First-principles data

[r2SCAN+rVV10] α-cristobalite SiO2(101) slab bearing 4.9 single silanols (≡Si-OH) per square nanometer of surface, band of the antisymmetric N-C stretch of CH3 bonded to N (mixed with the skeletal bend at Si bonded to C, two N and O; the higher in wavenumber of 2 such; one mode per cell) at the reacting site after the step O-H* + SiMe2(NMe2)2 → O-SiMe(NMe2)2* + CH4, 1.6 nm² surface cell (remark: not checked against measurements; the product may have lower forms): IR intensity per cell with the field normal to the surface = 12 km/mol
[PBEsol] otherwise H-covered Si(110), band of the bend of SiH bonded to three Si (4 modes per cell) at the reacting site after the step SiH2Cl2(g) → SiH2Cl* + Cl* (at two bonded surface atoms (bare Ge and bare Ge)), 1.3 nm² cell (remark: not checked against measurements; the product may have lower forms): IR intensity per cell with the field normal to the surface = 1.0 km/mol
[rev-vdW-DF2] β-Si3N4(0001) with 6.0 NH2 and 6.0 NH per nm², band of the free N-H stretch of weakly hydrogen-bonded NH2 bonded to Hf and Si (one mode per cell) at the reacting site before the step N-HfCl3* + NH3 → N-HfCl2(NH2)* + HCl (earlier: HfCl4 binds at N-H and loses Cl as HCl), 1.5 nm² cell (remark: not checked against measurements): IR intensity per cell with the field normal to the surface = 0.3 km/mol
[r2SCAN+rVV10] otherwise H-terminated Ge(110), band of the bend of GeH bonded to three Ge (2 modes per cell) at the reacting site before the step SiH2Cl2(g) → SiHCl2* + H* (at two bonded surface atoms (bare Ge and bare Ge)), 1.4 nm² surface cell (remark: not checked against measurements; this method's intensities are noisy on Si and Ge, and weak ones by twofold or more): IR intensity per cell with the field normal to the surface = 0.6 km/mol